Computed values

With PET-OMat-S (machine-learned potential), we obtain for Sc4Al3Ga (space group Cm) (remark: doubtful: the cell and its end members may not have kept one structure) an energy relative to the composition-weighted average of ScGa and ScAl in their Cmcm forms of 7.630 meV atom⁻¹.

With GGA-PBEsol, we obtain for Sc<sub>2</sub>AlGa (space group Amm2, #38) (remark: doubtful: the cell and its end members may not have kept one structure) an energy relative to the composition-weighted average of ScGa and ScAl in their Cmcm forms of 7.868 meV atom⁻¹.